{"compound": "V4MnFe3", "space_group": "P4/mmm", "system": "(201) surface", "method": "DFT-r2SCAN", "surface energy γ [J/m^2]": 2.6}
{"compound": "FeNiAs", "space_group": "P4/nmm", "system": "(102) surface", "method": "DFT-r2SCAN", "surface energy γ [J/m^2]": 0.9}
{"compound": "Ba3Ta4O12", "space_group": "P4/mmm", "system": "(111) surface", "method": "DFT-r2SCAN", "surface energy γ [J/m^2]": 1.2}
{"compound": "LiHg2GaS4", "space_group": "I-4", "system": "(102) surface", "method": "r²SCAN+rVV10", "surface energy γ [J/m^2]": 0.5}
{"compound": "Y2BC2H", "space_group": "Pnma", "system": "(101) surface", "method": "DFT-r2SCAN", "surface energy γ [J/m^2]": 1.6}
{"compound": "CaCo3O6", "space_group": "Cmcm", "system": "(010) surface", "method": "DFT-r2SCAN", "surface energy γ [J/m^2]": 1.4}
{"compound": "Nb4BeSi", "space_group": "P4/mcc", "system": "(112) surface", "method": "DFT-r2SCAN", "surface energy γ [J/m^2]": 2.7}
{"compound": "Tl4In2Se5", "space_group": "Pna2_1", "system": "(111) surface", "method": "r²SCAN+rVV10", "remark": "perhaps lowered by a distortion", "surface energy γ [J/m^2]": 0.4}